DFT results

HSE03+SOC run on Br2 Cu2 Hg1 I2 in No. 1 finished: calculated smallest direct gap = 1.477 eV, hole mass (harmonic mean over directions) = 0.583 m_e